hydroxylated (0001) surface of wurtzite ZnO with 5.6 bridging OH groups per nm², Si atom (bonded to 2 N and 2 C, and to O of the surface) of intact adsorbed SiMe2(NMe2)2, adsorbed at an areal density of 0.92/nm²
functional: r²SCAN ΔSCF on r²SCAN+rVV10 geometries
remark: not checked against measurements; the slab has an unscreened polarization field; a bond of the surface opens
Si 2p3/2 BE shift vs. Si bonded to 2 N and 2 C in Me2Si(NMe2)2(g): -1.37 eV
initial-state part of the Si 2p3/2 shift (relative to Si bonded to 2 N and 2 C in gaseous SiMe2(NMe2)2): -0.07 eV
final-state (screening) part of the Si 2p3/2 shift (relative to Si bonded to 2 N and 2 C in gaseous SiMe2(NMe2)2): -1.30 eV

surface-hydroxylated anatase TiO2(001) (4.7 OH_t/nm²), Si atom (in Cl5Si2; bonded to 3 Cl and Si) of the adsorbed product of the step O-H* + Si2Cl6 → O-Si(SiCl3)Cl2* + HCl (SiCl3 = trichlorosilyl), adsorbed at an areal density of 0.78/nm²
functional: r²SCAN ΔSCF on r²SCAN+rVV10 geometries
remark: not checked against measurements; the real surface's full reconstruction is left out; the product may have lower forms
ΔBE(Si 2p3/2) vs. Si bonded to 3 Cl and Si in Si2Cl6(g): -1.10 eV
initial-state Si 2p3/2 CLS vs. Si with 3 Cl and one Si as nearest neighbors in Si2Cl6 vapor: -0.16 eV
relaxation contribution to the Si 2p3/2 chemical shift, referenced to silicon bonded to 3 Cl and one Si in the free Si2Cl6 molecule: -0.94 eV

bare Co(0001) slab, Si atom (in C3H9Si; bonded to 3 C, and to 3 Co of the surface) of the adsorbed product of the step SiHMe3 → SiMe3* + H*, adsorbed at an areal density of 1.19/nm²
functional: r²SCAN ΔSCF on r²SCAN+rVV10 geometries
remark: not checked against measurements; the product may have lower forms
core-level Si 2p3/2 binding-energy shift (relative to Si bonded to H and 3 C in gaseous SiHMe3, after adding the adsorbate-free surface's work function): -1.52 eV
initial-state part of the Si 2p3/2 shift (relative to Si bonded to H and 3 C in gaseous SiHMe3, after adding the adsorbate-free surface's work function): 1.35 eV
final-state (screening) part of the Si 2p3/2 shift (relative to Si bonded to H and 3 C in gaseous SiHMe3, after adding the adsorbate-free surface's work function): -2.87 eV

bare W(110) slab, Si atom (bonded to 4 O, and to W of the surface) of intact adsorbed Si(OEt)4, adsorbed at an areal density of 0.88/nm²
functional: RPBE ΔSCF on r²SCAN+rVV10 geometries
remark: not checked against measurements; partly dissociated, with a bond stretched by over 18%; at best metastable, as a reacted form is lower
core-level Si 2p3/2 binding-energy shift (relative to Si bonded to 4 O in gaseous Si(OEt)4, after adding the adsorbate-free surface's work function): -1.01 eV

bare AlN(10-10), Si atom (in Cl4Si2; bonded to 2 Cl and Si, and to N of the surface; one of 2 alike) of reacted Si2Cl6 (split into Cl4Si2 (on Al and N) and 2 × Cl (on Al)), coverage 1.08 per nm²
functional: r²SCAN ΔSCF on r²SCAN+rVV10 geometries
remark: not checked against measurements; other products may be lower
ΔBE(Si 2p3/2) vs. Si bonded to 3 Cl and Si in Si2Cl6(g): -1.65 eV
initial-state Si 2p3/2 CLS vs. Si with 3 Cl and one Si as nearest neighbors in Si2Cl6 vapor: -0.38 eV
relaxation contribution to the Si 2p3/2 chemical shift, referenced to silicon bonded to 3 Cl and one Si in the free Si2Cl6 molecule: -1.27 eV

α-cristobalite SiO2(101) with 4.9 single silanols per nm², Si atom (in C5H14OSbSiTe; bonded to 3 C and Te) of the adsorbed product of the step O-Sb(OEt)2* + Te(SiMe3)2 → O-Sb(OEt)(Te(SiMe3))* + SiMe3(OEt) (earlier: Sb(OEt)3 binds at O-H and loses OEt as EtOH), coverage 0.61 per nm²
functional: PBEsol ΔSCF on r²SCAN+rVV10 geometries
remark: not checked against measurements; the product may have lower forms; less sure, as electrons probably drifted into a level that the hole pulls down
core-level Si 2p3/2 binding-energy shift (relative to Si bonded to 3 C and Te in gaseous Te(SiMe3)2): 0.07 eV

bare β-Si3N4(0001), Si atom (in C6H17N2Si; bonded to 2 C and 2 N, and to N of the surface) of reacted SiMe2(NMe2)2 (split into C6H17N2Si (on N and Si) and H (on N)), coverage 0.67 per nm²
functional: HSE06 ΔSCF on r²SCAN+rVV10 geometries
remark: not checked against measurements; the surface is metastable, as it has a lower form; other products may be lower
Si 2p3/2 BE shift vs. Si bonded to 2 N and 2 C in Me2Si(NMe2)2(g): 1.72 eV

bare β-Ga2O3 (010) surface, Si atom (in H8NSi3; bonded to 3 H and N; Si-N 1.84 Å) of reacted trisilylamine (split into H8NSi3 (on Ga and O) and H (on Ga)), adsorbed at an areal density of 0.73/nm²
functional: r²SCAN ΔSCF on r²SCAN+rVV10 geometries
remark: not checked against measurements; the surface is metastable, as it has a lower form; other products may be lower
Si 2p3/2 core-electron binding energy shift (ΔCEBE) relative to Si attached to 3 H and N in an isolated SiH3(NSi2H6) molecule: 0.44 eV
Si 2p3/2 initial-state shift with respect to Si bound to 3 H and N in the gas-phase SiH3(NSi2H6) molecule: 1.55 eV
final-state relaxation contribution to the Si 2p3/2 BE shift with respect to the Si atom bonded to 3 H and N in the gas-phase SiH3(NSi2H6) molecule: -1.11 eV

bare Pd(111) slab, Si atom (in Cl3Si; bonded to 3 Cl, and to 3 Pd of the surface) of reacted SiCl4 (split into Cl3Si (on Pd) and Cl (on Pd)), adsorbed at an areal density of 0.95/nm²
functional: PBEsol ΔSCF on r²SCAN+rVV10 geometries
remark: not checked against measurements; other products may be lower
XPS chemical shift of Si 2p3/2 vs. Si bonded to 4 Cl in SiCl4(g) (adsorbate-free surface work function added): -3.54 eV

bare Ge(100) p(2×2) surface with tilted dimers, Si atom (in I2Si; bonded to 2 I, and to Ge of the surface) of reacted SiI4 (split into I2Si (on Ge) and 2 × I (on Ge)), adsorbed at an areal density of 0.78/nm²
functional: PBEsol ΔSCF on r²SCAN+rVV10 geometries
remark: not checked against measurements; other products may be lower
Si 2p3/2 binding energy shift relative to Si bonded to 4 I in gas-phase SiI4: -3.38 eV

monoclinic HfO2(-111) hydroxylated to 2.3 bridged and 2.3 terminal OH groups/nm², Si atom (in C3H9Si; bonded to 3 C, and to O of the surface) of reacted SiMe3F (split into C3H9Si (on O) and F (on Hf)), adsorbed at an areal density of 0.76/nm²
functional: PBEsol ΔSCF on r²SCAN+rVV10 geometries
remark: not checked against measurements; other products may be lower
core-level Si 2p3/2 binding-energy shift (relative to Si bonded to F and 3 C in gaseous SiMe3F): -0.64 eV

bare θ-TaN(0001), ending in Ta, Si atom (in C4H12NSi; bonded to N and 2 C, and to 2 Ta of the surface) of reacted SiMe3(NMe2) (split into C4H12NSi (on Ta), CH2 (on Ta) and H (on Ta)), coverage 1.12 per nm²
functional: RPBE ΔSCF on r²SCAN+rVV10 geometries
remark: not checked against measurements; the surface is metastable, as it has a lower form; other products may be lower
core-level Si 2p3/2 binding-energy shift (relative to Si bonded to N and 3 C in gaseous SiMe3(NMe2), after adding the adsorbate-free surface's work function): -0.70 eV

bare Rh(111) slab, Si atom (in C2H6Si; bonded to 2 C, and to 3 Rh of the surface) of the adsorbed product of the step SiMe3* → SiMe2* + Me* (earlier: SiMe3(NMe2) dissociates at its bond to NMe2), adsorbed at an areal density of 1.01/nm²
functional: PBEsol ΔSCF on r²SCAN+rVV10 geometries
remark: not checked against measurements; the product may have lower forms
core-level Si 2p3/2 binding-energy shift (relative to Si bonded to N and 3 C in gaseous SiMe3(NMe2), after adding the adsorbate-free surface's work function): -1.32 eV

bare Cu(111) slab, Si atom (bonded to 3 O and C) of intact adsorbed SiPh(OMe)3, adsorbed at an areal density of 0.67/nm²
functional: PBEsol ΔSCF on r²SCAN+rVV10 geometries
remark: not checked against measurements
core-level Si 2p3/2 binding-energy shift (relative to Si bonded to 3 O and C in gaseous SiPh(OMe)3, after adding the adsorbate-free surface's work function): 0.08 eV

bare Si0.5Ge0.5(100), with buckled dimers (p(2×2)), Si atom (in F3Si; bonded to 3 F, and to Ge of the surface) of reacted SiF4 (split into F3Si (on Ge) and F (on Si)), coverage 0.82 per nm²
functional: HSE06 ΔSCF on r²SCAN+rVV10 geometries
remark: not checked against measurements; one random arrangement of the alloy; other products may be lower
Si 2p3/2 binding energy shift relative to Si bonded to 4 F in gas-phase SiF4: -4.08 eV

bare, unpassivated (100) TiN, Si atom (bonded to C and 3 Cl, and to N of the surface) of intact adsorbed SiMeCl3, adsorbed at an areal density of 0.86/nm²
functional: RPBE ΔSCF on r²SCAN+rVV10 geometries
remark: not checked against measurements; at best metastable, as a reacted form is lower
core-level Si 2p3/2 binding-energy shift (relative to Si bonded to C and 3 Cl in gaseous SiMeCl3, after adding the adsorbate-free surface's work function): -4.06 eV

chlorinated alpha-Al2O3 (0001) with 5.1 terminal Cl per nm² plus 5.1 bridging OH per nm², Si atom (in C4H12NSi; bonded to 2 H and N, and to 3 O of the surface) of the adsorbed product of the step O-H* + SiH2(NEt2)2 → O-SiH2(NEt2)* + HNEt2, adsorbed at an areal density of 0.73/nm²
functional: PBEsol ΔSCF on r²SCAN+rVV10 geometries
remark: not checked against measurements; the product may have lower forms
Si 2p3/2 core-level binding-energy shift relative to Si bonded to 2 H and 2 N in gaseous SiH2(NEt2)2: 2.23 eV

bare Si(100), with buckled dimers (p(2×2)), Si atom (in C8H21N2Si; bonded to H and 2 N, and to Si of the surface) of reacted SiH2(NHtBu)2 (split into C8H21N2Si (on Si) and H (on Si)), coverage 0.42 per nm²
functional: HSE06 ΔSCF on r²SCAN+rVV10 geometries
remark: not checked against measurements; other products may be lower
core-level Si 2p3/2 binding-energy shift (relative to Si bonded to 2 H and 2 N in gaseous SiH2(NHtBu)2): -0.05 eV

Mo(110) surface with a 1/2 ML (2×1) oxygen overlayer in threefold sites, Si atom (bonded to 3 H and N) of intact adsorbed SiH3(NMe2), adsorbed at an areal density of 0.89/nm²
functional: PBEsol ΔSCF on r²SCAN+rVV10 geometries
remark: not checked against measurements; at best metastable, as a reacted form is lower
core-level Si 2p3/2 binding-energy shift (relative to Si bonded to 3 H and N in gaseous SiH3(NMe2), after adding the adsorbate-free surface's work function): -0.86 eV

bare amorphous InGaZnO4, Si atom (in a molecule with no bond to the surface; bonded to 4 C) of intact adsorbed SiMe4, coverage 0.86 per nm²
functional: r²SCAN ΔSCF on r²SCAN+rVV10 geometries
remark: not checked against measurements; one small patch, and a learned potential made the glass
core-level Si 2p3/2 binding-energy shift (relative to Si bonded to 4 C in gaseous SiMe4): 0.49 eV
initial-state part of the Si 2p3/2 shift (relative to Si bonded to 4 C in gaseous SiMe4): 1.55 eV
final-state (screening) part of the Si 2p3/2 shift (relative to Si bonded to 4 C in gaseous SiMe4): -1.06 eV